formula & symmetry & theory & result \\
\hline
Ca2MgSbO6 & P21/c & r2SCAN & plasma frequency 0.64 eV; rms Fermi velocity 0.72 ×10⁵ m/s; resistivity times mean free path 94.7 ×10⁻¹⁶ Ω m²; lowest plasma frequency 0.59 eV; highest plasma frequency 0.73 eV; resistivity times mean free path along best axis 83.7 ×10⁻¹⁶ Ω m² \\
La2Ag2O2TeS & P4mm & r2SCAN & hole mass (in the ab plane) 0.44 m_e; hole mass (along c) 2.0 m_e \\
SrCa2Ag2Sn2 & R-3m, #166 & r2SCAN & interband ε2 (0.5 eV) 0.88; interband ε2 (0.75 eV) 0.06; interband ε2 (1 eV) 3.8; interband ε2 (1.25 eV) 9.6; interband ε2 (1.5 eV) 7.6; interband ε2 (2 eV) 23 \\
CaZrZn2 & P4/mmm, #123 & r2SCAN & states at the Fermi level 0.41 per eV per atom \\
Ni(NH3)2Br2 & C2/m & r²SCAN+U+rVV10 & shear modulus 11.7 GPa; Young's modulus 30.0 GPa; Poisson ratio 0.28; density 3.25 g/cm³; hydrostatic bulk modulus 21.9 GPa; universal anisotropy index 1.1 \\
RbSc2Br6 & C2/m, #12 & r²SCAN+rVV10 shifted to the HSE06 gap & onset of direct absorption at 10 per μm 1.83 eV; efficiency of an ideal solar cell 0.5 μm thick by direct absorption 19.6 % \\
Sr3ReH7 & P6_3/mmc, #194 & r2SCAN & electron mass (in the ab plane) 1.1 m_e; electron mass (along c) 0.83 m_e \\
Na2AgNiO4 & P2/m, #10 & r²SCAN+U & site moments (Ni) 1.09 μB \\
C15H20N2O2 & C2, #5 & r²SCAN+rVV10 & mean Bader charge (C) 0.13 e; mean Bader charge (H) 0.15 e; mean Bader charge (O) -1.25 e; mean Bader charge (N) -1.24 e \\
Fe2Ni5Pt4 & C2/m, #12 & r2SCAN & bulk modulus 222 GPa \\
GeVSe4 & P2/m, #10 & r²SCAN+rVV10 & band centre from the Fermi level (filled shells, Se 4p) -2.64 eV \\
Li2CoCrS4 & C2/m & r2SCAN & electrons per atom (filled shells, Co 3d) 7.6; band centre from the valence band top (filled shells, Co 3d) -1.49 eV; electrons per atom (filled shells, Cr 3d) 4.7; band centre from the valence band top (filled shells, Cr 3d) -2.08 eV; electrons per atom (filled shells, S 3p) 4.8; band centre from the valence band top (filled shells, S 3p) -3.03 eV \\
LaCr2Si2C & P4/mmm, #123 & r2SCAN & plasma frequency 2.13 eV; rms Fermi velocity 2.42 ×10⁵ m/s; resistivity times mean free path 29.0 ×10⁻¹⁶ Ω m²; lowest plasma frequency 2.06 eV; highest plasma frequency 2.17 eV; resistivity times mean free path along best axis 26.3 ×10⁻¹⁶ Ω m² \\
NiMnS4 & Imma, #74 & r2SCAN & plasma frequency 0.62 eV; rms Fermi velocity 1.76 ×10⁵ m/s; resistivity times mean free path 239 ×10⁻¹⁶ Ω m²; lowest plasma frequency 0.58 eV; highest plasma frequency 0.64 eV; resistivity times mean free path along best axis 216 ×10⁻¹⁶ Ω m² \\
Ba2In3Sn & Cm, #8 & r2SCAN & unscreened plasma energy of free electrons 2.38 eV; least unscreened plasma energy over polarisations 1.89 eV; lowest plasmon 10.41 eV; sunlight absorbed by an opaque piece 47 %; daylight through a 10 nm film 20 %; width of hyperbolic range 0.00 eV \\
Li6Mg3Zn & P2_1/m, #11 & r2SCAN & plasma frequency 5.44 eV; rms Fermi velocity 7.42 ×10⁵ m/s; resistivity times mean free path 13.2 ×10⁻¹⁶ Ω m²; lowest plasma frequency 4.98 eV; highest plasma frequency 5.91 eV; resistivity times mean free path along best axis 11.3 ×10⁻¹⁶ Ω m² \\
marcasite-type RuSb2 & Pnnm & r2SCAN & quadrupole coupling size (Sb) 331 MHz; highest NQR line (Sb) 92.3 MHz \\
Nb2RuSi2 & C2/m, #12 & r2SCAN & mean interband ε2 from 800 to 2500 nm 40 \\
Ba6Bi3P & P21/c & r²SCAN+rVV10 shifted to the HSE06 gap & refractive index at 589 nm (nearly perpendicular to the bc plane) 3.62; refractive index at 589 nm (along b) 3.83; refractive index at 589 nm (at 6° from c) 3.81 \\
RuRhCuSi & F-43m & r2SCAN & electrons per atom (filled shells, Ru 4d) 7.6; band centre from the Fermi level (filled shells, Ru 4d) -2.54 eV; electrons per atom (filled shells, Rh 4d) 8.4; band centre from the Fermi level (filled shells, Rh 4d) -2.99 eV; electrons per atom (filled shells, Cu 3d) 9.7; band centre from the Fermi level (filled shells, Cu 3d) -2.93 eV \\
Y5Sc4Ga4 & I4/m & r2SCAN & field gradient Vzz (Sc) 3.15 ×10²¹ V/m²; field gradient's asymmetry (Sc) 0.30; quadrupole coupling size (Sc) 16.8 MHz; highest NQR line (Sc) 3.56 MHz; field gradient Vzz (Ga) 2.83 ×10²¹ V/m²; field gradient's asymmetry (Ga) 0.66 \\
C11H15N3O7 & P-1 & HSE06 & theoretical band gap 3.1 eV \\
C8H10N2O7S & P-1 & r²SCAN+rVV10 & mean electron effective mass 14.00 electron masses \\
Zr10Ir3Pt3 & P-62m, #189 & r2SCAN & absorption of a small sphere in water (400 to 700 nm) 13 μm²/μm³; absorption of a small sphere in water (700 to 1350 nm) 4.4 μm²/μm³ \\
Zr4InC2Bi & P-6m2, #187 & r2SCAN & absorption of a small sphere in water (400 to 700 nm) 17 μm²/μm³; absorption of a small sphere in water (700 to 1350 nm) 5.5 μm²/μm³ \\
Rb3TaCl7 & P4/mbm, #127 & r²SCAN+rVV10 & formation energy -2.0 eV per atom \\
Ag5Sb & P-62m & r2SCAN & states at the Fermi level per eV per atom of its element (Ag 4d) 0.052; states at the Fermi level per eV per atom of its element (Sb 5s) 0.068; states at the Fermi level per eV per atom of its element (Sb 5p) 0.70 \\
Ir2Cu3Zn3 & Pmmm, #47 & r2SCAN & states at the Fermi level per eV per atom of its element (Ir 5d) 0.42; states at the Fermi level per eV per atom of its element (Cu 3d) 0.090; states at the Fermi level per eV per atom of its element (Zn 3d) 0.011 \\
Mo2AlSi3 & P4mm & r2SCAN & interband ε2 (3 eV) 17; interband ε2 (5 eV) 20 \\
CaAgIn & Imm2, #44 & r2SCAN & reflectance (450 nm) 63 %; reflectance (550 nm) 65 %; reflectance (633 nm) 66 %; reflectance (650 nm) 65 % \\
Y6AuSb2 & P-62m, #189 & r²SCAN+rVV10 & nearest neighbours (Y–Au) 2.93 Å; nearest neighbours (Y–Sb) 3.18 Å \\
KCaInSe3 & Cmcm, #63 & r²SCAN+rVV10 & volume 30 Å³ per atom \\